First-principles data

| formula | space group | case | method | remark | result |
|---|---|---|---|---|---|
| Ir$_{2}$Cu$_{3}$Al$_{3}$ | P3m1, no. 156 | neutral vacancy on the iridium sublattice (VIr) (next to 6 Al and 5 Cu), 32-atom simulation cell, with respect to the elemental phases | r²SCAN | - | E$_{form}$ 2.00 eV |
| NbRhPtPd | I$\bar{4}$m2, no. 119 | iridium-for-rhodium substitution (IrRh), 11.1% Ir-doped | r2SCAN+SOC | - | mean density of states in a window of roughly ±0.4 eV centred on E$_{F}$ 0.637 states/eV per atom |
| CsScHgF6 | P312 | neutral H interstitial, 27-atom cell, from the pure elements | GGA-PBEsol | - | E$_{form}$ 0.26 eV |
| Nb$_{2}$Pt$_{2}$S$_{4}$TeSe$_{3}$ | P1, no. 1 | - | LDA | doubtful: it includes the strain energy of another functional's geometry | enthalpy of mixing ΔH$_{mix}$ from the Cm end members NbPtS$_{2}$Se$_{2}$ and NbPtS$_{2}$Te$_{2}$ -7.451 meV per atom |
| ZnGa$_{2}$O$_{4}$ | I4$_{1}$/amd, no. 141 | - | BLYP | - | calculated max. energy gap near E$_{F}$ 2.675 eV; calculated E$_{LUMO}$ − E$_{HOMO}$ 2.675 eV |
| Ca$_{5}$As$_{4}$P$_{4}$ | C2/m, no. 12 | neutral lithium at an interstitial site (Li$_{i}$), supercell of 26 atoms | HSE | - | calculated max. energy gap near E$_{F}$ 1.561 eV; calculated E$_{LUMO}$ − E$_{HOMO}$ 0.000 eV |
| Ra$_{2}$TlTaO$_{6}$ | Fm$\bar{3}$m, no. 225 | - | GGA-PBEsol | - | formation energy per atom -2.44 eV/atom |
| Mn$_{4}$FeNi$_{15}$ | P4/mmm, no. 123 | - | r²SCAN | - | mean density of states in a window of roughly ±0.4 eV centred on E$_{F}$ 0.560 states/eV per atom; spin polarisation in the vicinity of the Fermi level -32.86 %; arithmetic mean of the Voigt and Reuss shear moduli 101.9 GPa; polycrystalline Young's modulus (Hill) 260.2 GPa; C$_{11}$ 272.5 GPa; C$_{12}$ 160.4 GPa |
| GaP | P4$_{2}$/mnm, no. 136 | nitrogen-for-phosphorus substitution (NP), substituted fraction x = 1/16 | r²SCAN | - | cell length a 6.577 angstrom; length of lattice vector c 3.814 angstrom; avg. dopant–NN distance (4 neighbors) 2.046 angstrom; change in average atomic volume -3.340 % |
| SrMg$_{4}$Ga$_{2}$ | Cmmm, no. 65 | (100) face, 4.5 Å thick layer | optB88-vdW | doubtful | mean density of states in a window of roughly ±0.2 eV centred on E$_{F}$ 0.588 states/eV per atom |
| HfTi$_{3}$C$_{3}$N | R3m, no. 160 | zirconium-for-hafnium substitution (ZrHf), substituted fraction x = 1/4 | r²SCAN | - | mean density of states in a window of roughly ±0.4 eV centred on E$_{F}$ 0.183 states/eV per atom |
| Ga$_{8}$Ge | C2/m, no. 12 | tin-for-gallium substitution (SnGa) (next to 8 Ga and 1 Ge), substituted fraction x = 1/24 | r²SCAN | doubtful: it relaxed to a cell whose proportions differ from the given one's by over 8% | ΔE$_{sub}$ 0.36 eV |
| Cs2Ge3Te5 | C2/m | (010) surface, 4.3 Å film | HISS | - | E$_{vac}$ − E$_{CBM}$ 3.55 eV |
| SrMg$_{9}$Y$_{2}$ | C2/m, no. 12 | lead-for-magnesium substitution (PbMg) (site 2 of 3), substituted fraction x = 1/27 | GGA-PBEsol | - | cell length a 10.52 angstrom; unit cell dimension b 6.076 angstrom; length of lattice vector c 10.46 angstrom; avg. dopant–NN distance (6 neighbors) 3.102 angstrom; change in average atomic volume 0.002 % |
| RbCdInBr$_{6}$ | P312, no. 149 | - | GGA-PBEsol | - | conduction-band effective mass 0.49 m0 |
| Li2IrI2Br4 | C2/m | - | HSE06+D3(BJ) | doubtful: the cells may be in different spin or electronic states, so their differences needn't come from the stated change | mean density of states in a window of roughly ±0.4 eV centred on E$_{F}$ 0.250 states/eV per atom; enthalpy of mixing ΔH$_{mix}$ from the P$\bar{3}$1m end members Li$_{2}$IrBr$_{6}$ and Li$_{2}$IrI$_{6}$ -2.665 meV per atom |
| Ag$_{2}$Al$_{2}$SO$_{3}$ | C2, no. 5 | - | GGA-PBEsol | - | volume 14.3 Å³ per atom |
| LaNiSiN | P4/nmm, no. 129 | - | r2SCAN+rVV10 | - | calculated bandgap energy 0.00 eV |
| NiAu$_{2}$Zn$_{3}$ | P4/mmm, no. 123 | (101) face, 8.6 Å thick layer | r²SCAN | - | surface energy 1.21 J/m2 |
| CoNi$_{2}$Cu$_{2}$ | P$\bar{3}$m1, no. 164 | (0001) face, 10.2 Å thick layer | r²SCAN | - | surface energy 1.56 J/m2 |
| InNiBi | F-43m | - | LDA | - | C$_{44}$ 24.31 GPa; ν (Hill average) 0.347; speed of sound (longitudinal, polycrystalline) 3.705 km/s; polycrystalline shear wave velocity 1.793 km/s; Debye temperature derived from elastic moduli 218.2 K |
| MnAlB | C2/m, no. 12 | neutral vacancy on the aluminum sublattice (VAl), supercell of 36 atoms | r²SCAN | - | maximum host-atom displacement 0.378 angstrom |
| CaPd$_{2}$PAs | I4mm, no. 107 | silicon-for-arsenic substitution (SiAs), substituted fraction x = 1/9 | r2SCAN+SOC | - | mean density of states in a window of roughly ±0.4 eV centred on E$_{F}$ 0.385 states/eV per atom |
| ScHf$_{2}$Zr$_{3}$N$_{6}$ | C2/m, no. 12 | (010) face, 9.6 Å thick layer | HISS | doubtful: it includes the strain energy of another functional's geometry | surface energy 3.21 J/m2 |